{"compound": "Q³ α-cristobalite SiO2(101) surface (4.9 SiOH nm⁻²)", "system": "band of the umbrella of CH3 bonded to C (mixed with the wag of CH2 bonded to C and N; 8 modes per cell) at the reacting site after the step O-H* + Hf(NEt2)4 → O-Hf(NEt2)3* + HNEt2, cell covering 1.6 square nanometres", "method": "rev-vdW-DF2", "remark": "such values missed their lab check in r2SCAN+rVV10; the product may have lower forms", "harmonic freq. (intensity-weighted avg.) [cm⁻¹]": 1344}